Simulation summary

| compound | space group | case | theory | theoretical band gap [eV] | lab value |
|---|---|---|---|---|---|
| orthorhombic InAsSTe2 | Imm2 | - | HSE06 hybrid DFT | 0.00 | - |
| Nb6Mo | R-3 | - | r2SCAN meta-GGA | 0.00 | - |
| tetragonal Au4Ti | I4/m | (001) biaxial strain, ε = -2% | HSEsol | 0.00 | - |
| rhombohedral BiOF | R-3m | - | r2SCAN0 | 5.36 | BiOF (matlockite (PbFCl) type, P4/nmm): band gap = 3.6 eV |